orthorhombic Zr₃ZnO (zirconium zinc oxide) (space group No. 63) was studied in r²SCAN, where its elastic Debye temperature equals 444.1 K.
Within GGA-PBEsol, triclinic LaGaAl₂O₆ (lanthanum gallium aluminum oxide) (space group No. 2) is found to have an elastic Debye temperature of 525.8 K.
Within GGA-PBEsol, monoclinic In₃PSb₂ (space group No. 8) is found to have an elastic Debye temperature of 214.4 K.
Within PET-OMat-S (machine-learned potential), orthorhombic ZrTiCoGe (zirconium titanium cobalt germanide) (space group No. 26) is found to have an elastic Debye temperature of 385.6 K.
orthorhombic Y₃NbO₇ (yttrium niobium oxide) (space group No. 20) was studied in MACE-MPA-0+D3(BJ) (machine-learned potential), where its elastic Debye temperature equals 527.1 K.
orthorhombic ordered SrSe₀.₂₅Te₀.₇₅ (space group No. 65) was studied in PET-OMAD-S (machine-learned potential), where its elastic Debye temperature equals 217.0 K.
triclinic AuInTe₄ (gold indium telluride) (space group No. 2) was studied in GGA-PBEsol, where its elastic Debye temperature equals 167.8 K.
Within PET-MAD-S 1.6 (machine-learned potential), orthorhombic BaZn₂AlGa₄ intermetallic (space group No. 71) is found to have an elastic Debye temperature of 264.8 K.
Within PET-OMat-S (machine-learned potential), monoclinic BaNi₂P₃ (barium nickel phosphide) (space group No. 14) is found to have an elastic Debye temperature of 317.4 K.
Mg2SbPO6 (space group Cmcm) was studied in MACE-MPA-0 (machine-learned potential), where its elastic Debye temperature equals 423.0 K.
Within GGA-PBEsol, Mg4Se3S (space group R3m) is found to have an elastic Debye temperature of 190.3 K.
Within HSE, trigonal BaSrNiF₆ (barium strontium nickel fluoride) (space group No. 156) is found to have an elastic Debye temperature of 311.4 K.
orthorhombic Pb₃SrO₄ (lead strontium oxide) (space group No. 65) was studied in MACE-MPA-0 (machine-learned potential), where its elastic Debye temperature equals 260.7 K.
Within r²SCAN, monoclinic Pt₄Ag intermetallic (space group No. 12) is found to have an elastic Debye temperature of 235.6 K.
Within HSE, cubic NbCo₃C₄ (niobium cobalt carbide) (space group No. 221) is found to have an elastic Debye temperature of 743.2 K.
Within GGA-PBEsol, rhombohedral Y₂GaTe (yttrium gallium telluride) (space group No. 166) is found to have an elastic Debye temperature of 253.4 K.